Computed values

formula	space group	case	method	remark	result
a-InGaZnO (In:Ga:Zn = 1:3:6)	-	Zn atom (neighbours O at 1.87 and 1.90 Å; nearest metal Zn at 2.90 Å; 1.74 Å from the defect) with the most spin in its sphere at an O vacancy (charge +1; the missing O was bonded to 1 Ga and 3 Zn; nearest metals Zn at 1.7 Å, Zn at 2.0 Å, Zn at 2.6 Å, Ga at 2.7 Å and Ga at 3.4 Å)	r2SCAN meta-GGA	a learned potential made the glass; this form is never the stable one in HSE06	net s spin on the atom (in its PAW sphere) 0.108 electrons; net p spin on the atom (in its PAW sphere) 0.072 electrons; net d spin on the atom (in its PAW sphere) -0.002 electrons
the reaction MoNCl3* → MoNCl2* + Cl* on Mo/N-terminated β-Mo2N(001)	-	-	rev-vdW-DF2	this method puts whole depositions too far uphill	reaction energy (each species adsorbed separately) 0.15 eV
bare α-quartz SiO2(0001), closed by siloxane bridges	-	recoil ejection of O from the surface, kick 25° from the outward normal at a random open azimuth to the O atom, which has 2 O-Si bonds to the surface and is outermost, 1.44 nm² cell at 0 K	r²SCAN molecular dynamics	not checked against measurements	outward kinetic energy left to the O once it has escaped (estimated after a recoil of 11.57 eV) 0.64 eV; outward kinetic energy left to the O once it has escaped (estimated after a recoil of 14.27 eV) 3.06 eV
aqueous cleavage of the Ti-N bond of Ti(OOH)(OH)2-NHTi(OH)3 (a cluster model of titanium nitride in peroxide) by HCl	-	via initial addition of the incoming ligand to the metal, 1 M etchant as a preformed complex, 3 added explicit waters	ωB97M-V/SMD//B3LYP-D4	this method missed its lab check; the metal has fewer neighbors than in many solids, so may react far more easily than its film; the metal may hold too few waters; ωB97M-V's barriers on metals are below measured ones; forms with a further bridge, which can be much lower, were left out	Gibbs energy barrier at 25 °C (largest rise from the reactants or any minimum reached first) 37.9 kJ/mol; log10 of the Eyring rate per bond in s⁻¹ (25 °C, 1 mol/L of preassociated etchant) 6.2
bare Rh(111)	-	O atom (bonded to H and O, and to Rh of the surface) of intact adsorbed H2O2, coverage 1.01 per nm²	r²SCAN ΔSCF on r²SCAN+rVV10 geometries	at best metastable, as a reacted form is lower	core-level O 1s binding energy (from the Fermi level, calibrated to one measured line) 533.10 eV
amorphous Cu50Si50	-	melt-quenched	LDA on PBEsol geometries	a learned potential made the glass	density of states at the Fermi level 0.28 states/(eV atom)
fluorine substituting for oxygen in amorphous indium zinc oxide with In:Zn = 5:1	-	on a threefold-coordinated O site with In neighbors at 2.10, 2.11 and 2.15 Å in the pristine host	HISS	a learned potential made the glass; not checked against measurements; one site in one model; may include the glass's own relaxation; the ion has left its site, so it's more like an interstitial near a neutral vacancy; in a larger cell the conduction band may take its electrons	transition level below conduction band (+1/-1) -1.07 eV
the gas-phase dissociative electron attachment e⁻ + CaF2 → CaF + F⁻	-	-	r²SCAN-D4//ωB97X-D3(BJ)	not checked against measurements	thermochemical threshold energy at 0 K 2.72 eV
gaseous (diethylamino)silane (SiH3(NEt2))	-	N atom (bonded to 2 C and Si), isolated-molecule calculation	r²SCAN ΔSCF on r²SCAN+rVV10 geometries	-	core-level N 1s binding energy (from the vacuum level, calibrated to one measured line) 403.96 eV; core-level N 1s binding-energy shift (relative to N bonded to 3 H in gaseous NH3) -1.56 eV; initial-state part of the N 1s shift (relative to N bonded to 3 H in gaseous NH3) 0.15 eV; final-state (screening) part of the N 1s shift (relative to N bonded to 3 H in gaseous NH3) -1.71 eV
an adlayer of Cp on Al/Ni-terminated NiAl(110)	-	1.64 nm² cell	RPBE//rev-vdW-DF2	not checked against measurements; at best metastable in rev-vdW-DF2	mean formation energy per adsorbate (4.9 per nm², against CH4(g) and H2(g)) 7.90 eV
6.25 cat.% La + 6.25 cat.% Ga co-doped tetragonal ZrO2 (P42/nmc) with compensating O vacancies on 3.12% of O sites	-	σ = 0, single SQS configuration, Zr28La2Ga2O62	r²SCAN+rVV10	-	effective coordination number of O 3.2; mean bond length of O 2.137 Å
copper (111) surface with adsorbed CH3O	-	periodic surface cell of 0.9 square nanometres	rev-vdW-DF2	-	mean formation energy per adsorbate (8.9 per nm², against CH4(g), H2O(g) and H2(g)) 1.16 eV; mean formation energy per adsorbate (10.0 per nm², against CH4(g), H2O(g) and H2(g)) 1.30 eV
gas-phase dissociation ZnEt2(thf)⁻ (in loosely held pieces) → ZnEt(thf)⁻ (as loosely held pieces) + C2H5	-	thf: tetrahydrofuran	ωB97M-V//ωB97X-D3(BJ)	not checked against measurements; the ion is at best metastable; a dipole-bound anion wouldn't show in this basis	dissociation energy at 0 K 1.56 eV
AlH2(CH3)* → AlH(CH3)* + H* on the Al-terminated Al3Ta(110) surface	-	-	rev-vdW-DF2	this method missed its lab check; the top lies below the separated reactants or products	activation barrier from the adsorbed reactant 0.66 eV; energy of the transition state relative to the gas-phase reactant -1.52 eV
gas-phase reaction RuH2(PF3)4 → RuH(PF3)4 + H	-	-	a collision-limit estimate on ωB97M(2)//PBE0-D3(BJ) with Lindemann falloff	not checked against measurements	log10 of an upper bound on the rate constant in s⁻¹ (300 °C, in 100 Pa of N2) -13.1
hexagonal AlN	P63mc	wurtzite, [0001] tension at a fixed hydrostatic pressure of 4 GPa, other stress components relaxed, stress and strain relative to the hydrostatic state	r2SCAN meta-GGA	-	stiffness of the softest long-wavelength acoustic wave (at 15% tensile strain) 60.6 GPa
a single Mo adatom on monolayer h-BN	-	unreacted with the surface	rev-vdW-DF2	the same calculation in r2SCAN+rVV10 missed its lab check	binding energy against the free atom (positive if bound) 0.26 eV
gas-phase reaction SeH(tBu) → SeH2 + Me2C=CH2	-	-	r²SCAN-D4//PBE0-D3(BJ)	not checked against measurements	reaction enthalpy at 298 K 77.1 kJ/mol
TiSi	Pnma	free-standing 0.65 nm thick (100) film, 8 atomic layers, both faces Ti-terminated and cut 0.86 Å above the next Si layer	r2SCAN meta-GGA	this method missed its lab check on elements' work functions	work function 2.97 eV
intermediate in the aqueous cleavage of the Si-C bond of Si(OH)3-C≡CH (a cluster model of a low-k film, as made or after a plasma) by acid hydrolysis with H3O⁺	-	3 further explicit waters, etchant at 1 mol/L, associative path; at this point: adduct	ωB97M-V/SMD//B3LYP-D4	-	Si-C Wiberg bond order (bond to the leaving group) 0.69; intrinsic atomic orbital charge on the central Si 1.78 e; intrinsic atomic orbital charge on the leaving C -0.47 e
pristine (-111) facet of m-HfO2	-	C atom (in C2H5S; bonded to 3 H and C) of reacted EtSH (split into C2H5S (on Hf) and H (on O)), adsorption density 0.76 nm⁻²	PBEsol ΔSCF on r²SCAN+rVV10 geometries	its lab check passed, but had no case like this; other products may be lower	core-level C 1s binding energy (from the vacuum level of the adsorbate-free surface, calibrated to one measured line) 289.85 eV
the aqueous cleavage of the Si-C bond of Si(OH)3-CH2CH2SiH3 (a cluster model of SiC or SiCO) by acid hydrolysis with H3O⁺	-	3 further explicit waters, etchant at 1 mol/L, dissociative path	B3LYP-D4/C-PCM	this method missed its lab check; probably too high, as the hydronium must stay beside the bond	Gibbs energy rise at 25 °C (between the two points that set ωB97M-V's barrier) 192.9 kJ/mol
one H substituting for O in amorphous In-Ga-Zn oxide (In:Ga:Zn = 1:4:1)	-	Zn–H–Ga bridge in charge state -1, Zn–H 1.70 Å, H–Ga 1.80 Å, min. H···O separation 2.45 Å	r2SCAN meta-GGA	a learned potential made the glass; this method's wavenumbers just missed their lab check	highest harmonic wavenumber of H 1352 cm-1; Bader charge of H -0.48 e
gas-phase dissociation Zr(NEtMe)4⁺ → Zr(NEtMe)3 + NEtMe⁺ (rearranged)	-	-	ωB97M-V//ωB97X-D3(BJ)	not checked against measurements	dissociation energy at 0 K 2.34 eV
Br atom transfer from adsorbed SiBr2I2 to the Si-terminated (112) surface of tetragonal WSi2, leaving SiBrI2*	-	-	harmonic transition-state theory on r²SCAN+rVV10//rev-vdW-DF2	the same calculation in rev-vdW-DF2 missed its lab check on barriers; an adsorbate has partly split; a pose with a barely broken bond is lower	log10 of the forward rate constant in s⁻¹ (200 °C) 10.0; log10 of the forward rate constant in s⁻¹ (300 °C) 10.4; log10 of the forward rate constant in s⁻¹ (400 °C) 10.7
diamond cubic Si	Fd-3m	complex formed by a substitutional N dopant and O at an interstitial site (N_Si–O_i), charge +1, Cs symmetry, local vibrational mode: the 2nd highest of 3	r2SCAN meta-GGA	-	isotope shift of the harmonic wavenumber (¹⁸O in place of ¹⁶O at the defect's O) -3.4 cm-1; isotope shift of the harmonic wavenumber (¹⁵N in place of ¹⁴N at the defect's N) -2.7 cm-1
Mo monomer on Co(0001) with a quarter of the first-layer atoms replaced by Cu	-	-	RPBE	not checked against measurements; functionals disagree on its spin; the added element's arrangement is assumed	hopping diffusion barrier in the easiest direction 0.973 eV; barrier for exchange with a surface atom 1.524 eV
shorted capacitor of (0001)-oriented wurtzite-type AlN with (001)-oriented, SrO-terminated SrMoO3 electrodes	-	8 cation planes thick, cubic perovskite SrMoO3 strained to fit the film, single domain, planes counted from the interface that the polarization points away from	r²SCAN+rVV10	not checked against measurements; an electrode reconstructed; an interface reacted	mean cation Bader charge in cation plane 7 2.39 e; mean cation Bader charge in cation plane 8 2.23 e
an N vacancy near the interface of SiO2 on Si3N4	-	1.1 Å into the amorphous Si3N4 from interface 2, at a site bonded to 3 Si	r2SCAN meta-GGA	one site in one model; the defect moves or rebonds away from this site; the same calculation in HSE06 missed its lab check	effective correlation energy U (charge 0) 0.51 eV
12.5 cat.% Y + 6.25 cat.% Ce co-doped tetragonal ZrO2 (P42/nmc) with compensating O vacancies on 3.12% of O sites	-	σ = 0, single SQS configuration, Zr26Y4Ce2O62	GGA-PBEsol	the same calculation in r2SCAN+rVV10 missed its lab check; the tetragonal cell is distorted, and is tetragonal only on average	mean static permittivity (at fixed strain) 34.5; lowest principal static permittivity (at fixed strain) 27.7; middle principal static permittivity (at fixed strain) 35.0; highest principal static permittivity (at fixed strain) 41.0
amorphous In-Ga-Zn oxide (In:Ga:Zn = 2:1:1)	-	O atom (of a hydroxyl; neighbours Zn at 2.00 Å (which has 5 O), In at 2.18 Å (6 O), In at 2.25 Å (6 O); H at 1.007 Å; 1.01 Å from the defect) at interstitial H (charge +1; as a hydroxyl; nearest metals Ga at 2.4 Å, In at 2.5 Å, Zn at 2.6 Å, In at 2.6 Å and Zn at 3.0 Å)	LAK ΔSCF on r²SCAN geometries	a learned potential made the glass; without the cell's charged background, about 0.2 eV higher per unit of positive charge	core-level O 1s binding-energy shift (relative to its element's mean in the defect-free film) 1.54 eV
dissociative electron ionisation of an isolated AlBrI molecule giving neutral AlI, Br⁺ and 2 outgoing electrons	-	-	CCSD(T)//ωB97X-D3(BJ)	not checked against measurements	thermochemical threshold energy at 0 K 14.03 eV